| Formula | Symmetry | Theory | Result | lab value |
|---|---|---|---|---|
| YVO₄ | I4₁/amd | r²SCAN shifted to the HSE06 gap | ordinary index no at 589 nm (E ⊥ c) 2.01; real part of the refractive index for E ∥ c at 589 nm 2.20 | refractive index = 1.9447 (single crystal, at 1550 nm, in the basal plane), refractive index = 2.168 (tetragonal, single crystal, at 1060 nm, along c) |
| C₇H₁₀NO₅P | P1̄ | r²SCAN+rVV10 shifted to the HSE06 gap | principal refractive index at 589 nm (axis inclined 46° to c) 1.54; refractive index at 589 nm for light polarized at 38° to b 1.85; principal refractive index at 589 nm (axis inclined 49° to c) 1.90 | - |
| Ba₈Cr₃N₈ | C2/m | r²SCAN shifted to the HSE06 gap | refractive index for 589 nm light polarised at an angle of 42° to the a-axis 2.64; principal refractive index at 589 nm (axis inclined 27° to c) 2.82; refractive index at 589 nm for light polarized at 12° to b 3.03 | - |
| CsLi₂I₂Cl | Cmcm | r²SCAN+rVV10 shifted to the HSE06 gap | n (E ∥ a, λ = 589 nm) 1.80; refractive index along the b axis at 589 nm 1.78; real part of the refractive index for E ∥ c at 589 nm 1.80 | - |
| RbKSrH₄ | I4mm | r²SCAN+rVV10 shifted to the HSE06 gap | ordinary index no at 589 nm (E ⊥ c) 1.68; real part of the refractive index for E ∥ c at 589 nm 1.67 | - |
| Tl3BiCl6 | P42/m | r²SCAN shifted to the HSE06 gap + SOC | ordinary index no at 589 nm (E ⊥ c) 2.36; real part of the refractive index for E ∥ c at 589 nm 2.32 | - |
| LiTlNpBr5 | C2/c | r²SCAN+rVV10 shifted to the HSE06 gap | real part of the refractive index for E ∥ c at 589 nm 1.83; refractive index along the b axis at 589 nm 1.89; index of refraction for 589 nm light polarized perpendicular to the bc-plane 1.89 | - |
| TlSn2Cl5 | I4/mcm | r²SCAN+rVV10 shifted to the HSE06 gap | ordinary index no at 589 nm (E ⊥ c) 2.34; real part of the refractive index for E ∥ c at 589 nm 2.24 | - |
| Tl2PbBr4 | Pbam | r²SCAN shifted to the HSE06 gap + SOC | n (E ∥ a, λ = 589 nm) 2.42; refractive index along the b axis at 589 nm 2.33; real part of the refractive index for E ∥ c at 589 nm 2.40 | - |
| MgGaRhO₄ | Imma | r²SCAN shifted to the HSE06 gap | n (E ∥ a, λ = 589 nm) 2.17; refractive index along the b axis at 589 nm 2.19; real part of the refractive index for E ∥ c at 589 nm 2.15 | - |
| CaNi₃(P₂O₇)₂ | P2₁/c | r²SCAN+U shifted to the HSE06 gap | refractive index along the b axis at 589 nm 1.71; refractive index for 589 nm light polarised at an angle of 33° to the a-axis 1.72; principal refractive index at 589 nm (axis inclined 11° to c) 1.73 | - |
| Lu₂MnO₂Se₂ | P4̄m2 | r²SCAN shifted to the HSE06 gap | ordinary index no at 589 nm (E ⊥ c) 2.61; real part of the refractive index for E ∥ c at 589 nm 2.49 | - |
| Hf₂ON₂ | P1 | r²SCAN shifted to the HSE06 gap | refractive index for 589 nm light polarised at an angle of 38° to the a-axis 2.56; principal refractive index at 589 nm (axis inclined 21° to c) 2.58; refractive index at 589 nm for light polarized at 34° to b 2.60 | - |
| Cs₆Po₂O | P3̄m1 | r²SCAN shifted to the HSE06 gap + SOC | ordinary index no at 589 nm (E ⊥ c) 2.45; real part of the refractive index for E ∥ c at 589 nm 2.61 | - |
| Ba3MgSn2 | Ibam | r²SCAN shifted to the HSE06 gap | n (E ∥ a, λ = 589 nm) 3.40; refractive index along the b axis at 589 nm 3.97; real part of the refractive index for E ∥ c at 589 nm 3.63 | - |
| CrVO₂Cl₂ | Pmm2 | r²SCAN+U+rVV10 shifted to the HSE06 gap | n (E ∥ a, λ = 589 nm) 2.13; refractive index along the b axis at 589 nm 2.05; real part of the refractive index for E ∥ c at 589 nm 2.03 | - |